intermetallic RuZn<sub>4</sub> (I4/m), (110) surface, 13.2 Å film by HISS → workfunction 3.35 eV
intermetallic HfAu<sub>2</sub>Al (P6<sub>3</sub>/mmc), (10-10) surface, 3.8 Å film by HISS → workfunction 4.09 eV
intermetallic Mg<sub>2</sub>Pd<sub>3</sub>Sn (P-3m1), (10-10) surface, 11.7 Å film by MS0 → workfunction 3.70 eV
SrLaSi<sub>4</sub> (strontium lanthanum silicide) (I-4m2), (100) surface, 8.7 Å film by HSE → workfunction 3.29 eV
Hf<sub>2</sub>S (hafnium sulfide) (P-3m1), (11-20) surface, 10.3 Å film by HISS+SOC → workfunction 3.14 eV
intermetallic Pt<sub>3</sub>Pd<sub>2</sub>Zn<sub>4</sub> (P-3m1), (11-20) surface, 4.3 Å film by r²SCAN → workfunction 4.89 eV
ReMo₂S₅Te (Cm), 2D sheet, 1 layer by r²SCAN+D3(BJ)-ATM+SOC (remark: doubtful) → workfunction 4.75 eV
gamma′-Ni<sub>3</sub>Al (Pm-3m), (311) surface, 5.3 Å film by GGA-PBEsol → workfunction 4.59 eV